formula  symmetry  theory  enthalpy of formation [eV atom⁻¹]
TiMoCoSi2  Imm2  DFT (r2SCAN)  -0.58